{"compound": "Pb3Zn2Te5", "space_group": "R3m", "method": "rVV10", "hole effective mass (harmonic mean over directions) [m₀]": 0.500}
{"compound": "ordered Cd0.4Zn0.6S0.8Se0.2", "space_group": "R3m, #160", "method": "DFT (PBEsol)", "hole effective mass (harmonic mean over directions) [m₀]": 0.339, "Hill-averaged shear modulus G_H [GPa]": 24.12, "E_VRH [GPa]": 64.60, "elastic tensor component C11 [GPa]": 98.78, "elastic tensor component C12 [GPa]": 51.46}
{"compound": "RbSr2TaO5", "space_group": "Immm, #71", "method": "DFT (r2SCAN)", "remark": "doubtful: two programs disagree under PBEsol", "hole effective mass (harmonic mean over directions) [m₀]": 2.748}
{"compound": "Sr2SnSe3", "space_group": "P-3m1, #164", "method": "vdW-DF-cx", "hole effective mass (harmonic mean over directions) [m₀]": 0.406}
{"compound": "RbK2P", "space_group": "Fm-3m, #225", "method": "DFT-LDA", "remark": "doubtful", "hole effective mass (harmonic mean over directions) [m₀]": 0.971}
{"compound": "LiAuCl2", "space_group": "I-42d, #122", "method": "r2SCAN+D3(BJ)", "hole effective mass (harmonic mean over directions) [m₀]": 3.160}
{"compound": "Ba2AuP", "space_group": "R-3m", "method": "DFT (r2SCAN)", "remark": "doubtful", "hole effective mass (harmonic mean over directions) [m₀]": 1.132}
{"compound": "LiYPtPb", "space_group": "F-43m, #216", "method": "DFT (PBEsol)", "hole effective mass (harmonic mean over directions) [m₀]": 0.219, "Hill-averaged shear modulus G_H [GPa]": 46.96, "E_VRH [GPa]": 120.8, "elastic tensor component C11 [GPa]": 133.0, "elastic tensor component C12 [GPa]": 75.07}
{"compound": "HfSe2Cl2", "space_group": "P-1, #2", "method": "optB88-vdW", "remark": "doubtful", "hole effective mass (harmonic mean over directions) [m₀]": 2.168}
{"compound": "MgBeZn2Te4", "space_group": "R3m, #160", "method": "LDA+U", "hole effective mass (harmonic mean over directions) [m₀]": 0.328}
{"compound": "ZnCdSb4", "space_group": "Pc", "method": "PBEsol+D3(BJ)", "hole effective mass (harmonic mean over directions) [m₀]": 0.317}
{"compound": "K2YO6Cl", "space_group": "Fm-3m", "method": "DFT (PBEsol)", "remark": "doubtful", "hole effective mass (harmonic mean over directions) [m₀]": 1.853}
{"compound": "FrAu3S2", "space_group": "P-3m1, #164", "method": "LDA+SOC", "hole effective mass (harmonic mean over directions) [m₀]": 0.366}
{"compound": "Ca3Zn3BiAs2H3", "space_group": "R3, #146", "method": "r2SCAN+SOC", "hole effective mass (harmonic mean over directions) [m₀]": 0.329}
{"compound": "SrPbMgO2ICl", "space_group": "Cm, #8", "method": "mBJ", "hole effective mass (harmonic mean over directions) [m₀]": 1.314}
{"compound": "Ag2CS3", "space_group": "P2_1/m, #11", "method": "HSEsol", "hole effective mass (harmonic mean over directions) [m₀]": 0.419}